First-principles data

inverse Heusler Fe2CoGa / PET-OMat-S (machine-learned potential) / formation energy: -0.14 eV per atom
MgYCuP2 (No. 156) / vdW-DF2 / formation energy: -0.96 eV per atom
SrCaMg4In2O2 (No. 123), superlattice period 2 + 2 / AM05 (remark: doubtful: it includes the strain energy of another functional's geometry) / formation energy: -1.09 eV per atom
In2S (Cmcm) / PET-MAD-S 1.6 (machine-learned potential) / formation energy: -0.41 eV per atom
Fe2Ni5Pd5 (Pmma), 2 + 2 superlattice / PET-OMat-S (machine-learned potential) / formation energy: -0.05 eV per atom
FeCoRuGe (No. 156), superlattice period 3 + 3 / PET-OMat-S (machine-learned potential) / formation energy: -0.14 eV per atom
InAlPSb (No. 115) / PET-OMat-S (machine-learned potential) / formation energy: -0.21 eV per atom
CdZn5S6 (No. 146) / DFT-r2SCAN / formation energy: -0.94 eV per atom
V2IrRh (No. 65), superlattice period 2 + 2 / DFT-PBEsol / formation energy: -0.46 eV per atom
VCrGaC (No. 164) / DFT-r2SCAN / formation energy: -0.32 eV per atom
Zr2TaSb (No. 123) / RPA@r2SCAN / formation energy: -0.41 eV per atom
Sc2CoNiZn2 (Pmma), 1 + 1 superlattice / DFT-r2SCAN / formation energy: -0.34 eV per atom
La2Lu2Si2O (No. 139) / DFT-r2SCAN / formation energy: -1.48 eV per atom
ScTi3P2 (No. 107) / DFT-PBEsol / formation energy: -1.17 eV per atom
SrMg2InO (P4/mmm) / MACE-MPA-0 (machine-learned potential) / formation energy: -1.05 eV per atom
Ba4PbP (No. 123) / r2SCAN+SOC (remark: doubtful: it includes the strain energy of another functional's geometry) / formation energy: -0.86 eV per atom